Q: What does r²SCAN give for RbNa2P (Pmmn)?
A: The formation energy from the elements is -0.41 eV atom⁻¹.

Q: What does GGA-PBEsol give for ZrTiN (Pmmn)?
A: The formation energy from the elements is -1.36 eV atom⁻¹.